Calculated properties

Calculations on H at the Σ11 (113)[1-10] symmetric tilt grain boundary in fcc Cu (one solute atom per 0.85 nm²) with RPBE (remark: only its sign in r2SCAN was checked against measurements) yield a Rice-Wang strengthening energy per solute atom (positive = strengthening, negative = embrittling), solute in its most stable site on either fracture surface of -0.57 eV.